First-principles data

crystal; space group; system; theory; DOS near E_F (about ±0.4 eV) [states/eV per atom]
Zr₂Ir₃PtSi₄; #21; Ti substituting for Zr, on 1 of 6 sublattice sites; PBEsol; 0.414